[r2SCAN] Zn3Pt4MgCa2 (#115): number of electrons in occupied 5d states per Pt atom = 9.4, occupied Pt 5d band centre relative to EF = -3.14 eV, number of electrons in occupied 3d states per Zn atom = 10, occupied Zn 3d band centre relative to EF = -7.25 eV
[r2SCAN] BaSrPd4In2 (P-6m2): C11 = 113 GPa, C12 = 56.8 GPa, C13 = 22.7 GPa, C33 = 61.0 GPa, C44 = 14.0 GPa